Simulation summary

Task: estimate the LAK on r²SCAN geometries result for an O atom (bonded to 1 In, 1 Ga and 1 Zn; 3.21 Å from the defect) at interstitial H (charge -1; as H on metal; nearest metals In at 1.9 Å, In at 2.0 Å, Ga at 3.2 Å, Ga at 3.3 Å and Ga at 3.4 Å) in amorphous InGaZnO₄ (remark: such values missed their lab check; a learned potential made the glass; usually not the lowest form at this charge; includes a lasting rearrangement of the glass).
Answer: ¹⁷O C_Q 4.81 MHz